Calculated properties

Q: What does DFT (r2SCAN) give for a GaTi$_8$N$_4$(310) slab in I4/m, No. 87 (remark: on (310), next to Ti)?
A: The barrier to splitting adsorbed H2 in r2SCAN is 0.01 eV, the energy of H2's fragments side by side in r2SCAN is -2.45 eV and the transition-state energy for splitting H2 in r2SCAN is -0.54 eV.

Task: estimate the r2SCAN+rVV10 result for GeSiTe$_3$ in P2$_1$/c, No. 14.
Answer: calculated band gap 0.28 eV